DFT results

formula	space group	case	theory	remark	result
TiSi2C3	Imm2	(010) surface, 9.6 Å film	BLYP	doubtful: it includes the strain energy of another functional's geometry	surface energy γ 2.1 J m-2
orthorhombic Al1 In6 Sb7	Imm2	neutral antimony-site vacancy (site 1 of 4), 28-atom supercell, referenced to the pure elements	LDA	doubtful: it includes the strain energy of another functional's geometry	defect formation enthalpy ΔH_f 2.6 eV
Ca2SnO4	Pbam	(100) surface, 11.5 Å film	HSE06	-	ionisation energy 6.6 eV
tetragonal disilicon carbide	I4̄m2	(100)-oriented surface, slab thickness = 6.5 Å	PBEsol	doubtful: the k-mesh, or the interpolation on it, may be too coarse	WF 4.5 eV
Bi2Sn3As6	Cm	-	PBEsol	-	average DOS within approximately ±0.4 eV of the Fermi level 0.296 states/eV per atom
orthorhombic Al3 Cu2 Hf1 Ni1 Sc2	Amm2	(010)-oriented surface, slab thickness = 6.0 Å	HISS	doubtful: the k-mesh, or the interpolation on it, may be too coarse	WF 3.6 eV
tetragonal Pd2 Sc2 Sn1	P4/mbm	-	PET-OMat-S (machine-learned potential)	-	cell volume per atom 19 A^3/atom
SnGe3O8	C2	Al substituting for Ge (site 2 of 2), 1 in 6	PBEsol	-	total magnetic moment per cell 1 Bohr magnetons; largest single-site spin moment (m_max) 0.184 Bohr magnetons
rhombohedral As4 Ge1 S3 Y8	R3̄m	-	r²SCAN+SOC	-	average DOS within approximately ±0.4 eV of the Fermi level 0.223 states/eV per atom
Cs4BeP2	R-3m	-	HLE16	-	hole effective mass m_h* harmonically averaged over directions 2.077 m_e
tetragonal B2 Co9 Ge4	I4̄2m	neutral native cobalt interstitial, supercell size: 30 atoms	PBEsol	-	average DOS within approximately ±0.4 eV of the Fermi level 0.950 states/eV per atom; spin polarization near the Fermi level -30.06 %; total magnetic moment per cell 9.396 Bohr magnetons; largest single-site spin moment (m_max) 0.933 Bohr magnetons
triclinic barium bismuth oxyborate	P1̄	neutral boron-site vacancy, supercell size: 28 atoms	LDA	-	total magnetic moment per cell 1 Bohr magnetons; largest single-site spin moment (m_max) 0.568 Bohr magnetons
Hf3ZrN4	R3m	neutral Hf vacancy (site 1 of 3), 32-atom cell, from the pure elements	r2SCAN	-	defect formation enthalpy ΔH_f 3.3 eV
trigonal Cd1 Se3 Zn2	P31m	(101̄0)-oriented surface, slab thickness = 18.4 Å	r2SCAN	-	conduction band minimum below the vacuum level 4.0 eV
monoclinic Ag2 Ge1 Hg1 Se2 Te2	C2	-	LDA	-	calculated E_g 0.0 eV
MgO2	Pa-3	As substituting for Mg, 1 in 16	HSE06	-	total magnetic moment per cell 1 Bohr magnetons
trigonal ordered NiSe₀.₅S₁.₅	P3̄m1	-	r²SCAN+D3(BJ)	-	formation energy per atom -0.4 eV per atom
Hf2PSe2	R-3m	-	optB86b-vdW	doubtful: it includes the strain energy of another functional's geometry	formation energy per atom -1.3 eV per atom
orthorhombic Hf1 P1 V2	Cmcm	(100)-oriented surface, slab thickness = 8.3 Å	HSE06	-	WF 3.4 eV
monoclinic Ge2 Si3 Sn1	Pm	-	rMS-RPBEl	-	calculated largest spacing between adjacent energy levels near the Fermi level 0.277 eV; calculated HOMO-LUMO energy gap ΔE_HL 0.277 eV
orthorhombic C1 Ge5 Si2	Cmm2	arsenic at the carbon position, 1 out of 4	HSE06	-	average DOS within approximately ±0.4 eV of the Fermi level 0.143 states/eV per atom
trigonal Fe1 I1 Na1 O6	P312	(112̄0)-oriented surface, slab thickness = 5.0 Å	PBEsol+U	doubtful: it includes the strain energy of another functional's geometry	surface energy γ 0.8 J m-2
tetragonal ordered Cd₀.₇₅Zn₀.₂₅Te	I4̄2m	-	r2SCAN	-	cell volume per atom 33 A^3/atom
monoclinic Bi1 Br1 Cl1 O4 Sb1 Sr2	Pm	-	HSE06	-	energy of mixing ΔE_mix (reference states: Sr₂Sb₂O₄BrCl and Sr₂Bi₂O₄BrCl, both in space group Pm) -1.114 meV/atom